First-principles data

formula, symmetry, theory, result
orthorhombic Ca2AgIn3, Pmm2, r2SCAN, interband ε2 (0.5 eV) 22; interband ε2 (0.75 eV) 20; interband ε2 (1 eV) 12; interband ε2 (1.25 eV) 14; interband ε2 (1.5 eV) 25; interband ε2 (2 eV) 19
LaPtIn3, I4mm, r2SCAN, interband ε2 (3 eV) 16; interband ε2 (5 eV) 6.0